With DFT-HSE06, we obtain for Sr2CaLaTe4 (space group P2/m) a density of states within about 0.4 eV of the Fermi energy of 0.270 states/eV per atom, a G$_{H}$ of 24.21 GPa, a polycrystalline Young's modulus (Hill) of 60.71 GPa, a frequency of the highest optical mode at Γ in the computed cell of 173.4 cm-1, a Poisson's ratio from the Hill-averaged bulk and shear moduli of 0.254 and a longitudinal wave speed c$_{L}$ in a polycrystal of 3.783 km s⁻¹.
Calculations on a neutral V$_{\mathrm{Si}}$ center (site 5 of 6) in monoclinic SnSi$_{6}$ (space group C2/m) (Si-rich case, periodic cell with 42 atoms) with DFT-r2SCAN (remark: doubtful) yield an energy of formation of 3.64 eV.
Calculations on the (10$\bar{1}$0) face of rhombohedral MgTiN$_{2}$ (space group R$\bar{3}$m) (3.5 Å thick layer) with DFT-PBEsol yield a conduction band minimum below the vacuum level of 3.22 eV.
Calculations on the (10-10) surface of NiAuIn2 (space group P-3m1) (14.4 Å film) with DFT-PBEsol yield a surface energy per unit area of 0.91 J/m².
With DFT-HSE06, we obtain for orthorhombic Cu$_{2}$CdSnS$_{4}$ (space group Fmm2) a lattice parameter a of 7.945 angstrom, a lattice parameter b of 7.948 angstrom, a cell parameter along the c axis of 10.90 angstrom, a density of 4.692 g cm⁻³, an average nearest-neighbor distance of 2.377 angstrom and a mean interatomic distance between tin and its 4 nearest neighbouring atoms of 2.416 angstrom. In experiments on Cu2CdSnS4 (tetragonal, I-42m), the density is 4.75 g/cm³.
Calculations on Y3Sn2Ge2 (space group Cmcm) with BLYP (remark: doubtful: it includes the strain energy of another functional's geometry) yield a formation energy from the elements of -0.60 eV per atom.
Calculations on the (101) surface of Zr5MoRh4 (space group P4/mmm) (12.9 Å film) with DFT-PBEsol yield a density of states within about 0.2 eV of the Fermi energy of 0.969 states/eV per atom.
Calculations on S substituting for B (7-fold site) in alpha-B (space group R-3m) (8.33% S) with DFT-r2SCAN yield a cell parameter along the c axis of 12.26 angstrom and a change in average atomic volume of 22.58 %.
With rev-vdW-DF2, we obtain for triclinic Pb$_{2}$Cd$_{5}$Te$_{7}$ (space group P1) a theoretical largest energy gap near the Fermi level of 0.860 eV and a theoretical occupied-unoccupied gap of 0.860 eV.
Calculations on monoclinic Sr$_{2}$AlBiO$_{6}$ (space group P2$_{1}$/c) with SG4 yield a theoretical largest energy gap near the Fermi level of 2.709 eV and a theoretical occupied-unoccupied gap of 1.102 eV.
With PET-OMat-S (machine-learned potential), we obtain for an As$_{\mathrm{Se}}$ center (site 4 of 6) in a sheet of PdZrWSe$_{6}$ (substitution level 1/18) a substitution energy of 0.76 eV.
Calculations on trigonal LiTl$_{2}$TiCl$_{6}$ (space group P$\bar{3}$m1) with DFT-r2SCAN yield a cell volume per atom of 25.4 Å3/atom.
Calculations on a (001) film of CoSe$_{2}$ (approximately 10 Å thick, with Te on the outermost Se sites) with DFT (LDA) yield a WF of 5.02 eV.
With PET-OMAD-S (machine-learned potential), we obtain for a Bi$_{\mathrm{Sb}}$ center (site 1 of 2) in tetragonal Sc$_{8}$SnSb$_{5}$ (space group I$\bar{4}$) (substitution level 1/10) a substitution energy of 0.61 eV.
Calculations on a neutral V$_{\mathrm{Se}}$ center (site 3 of 6) in triclinic HgZn$_{5}$Se$_{6}$ (space group P1) (24 atoms/cell) with DFT-HSE06 yield a theoretical largest energy gap near the Fermi level of 1.744 eV and a theoretical occupied-unoccupied gap of 1.744 eV.
With DFT-PBEsol, we obtain for the (11$\bar{2}$0) face of trigonal SnHgS$_{2}$ (space group P$\bar{3}$m1) (9.1 Å thick layer) a surface energy per unit area of 0.41 J/m².